Simulation summary

When the rhodium tin arsenide Rh2SnAs in Pmn21 is calculated with DFT-r2SCAN, the lightness (L*) is 76, the colour parameter a* is 1, the colour coordinate b* is 1 and the C* is 2.
When the nickel zirconium antimonide Ni2ZrSb in P63/mmc is calculated with DFT-r2SCAN, the lightness (L*) is 73, the colour parameter a* is 3, the colour coordinate b* is -2 and the C* is 3.
When K3AgTe4 in Immm is calculated with r²SCAN+rVV10, the lightness (L*) is 67, the colour parameter a* is 12, the colour coordinate b* is 15 and the C* is 19.
We ran DFT-r2SCAN on intermetallic AgZnIn3 in P21/m and found that its lightness (L*) is 94, its colour parameter a* is 0.00, its colour coordinate b* is 0.00 and its C* is 0.00.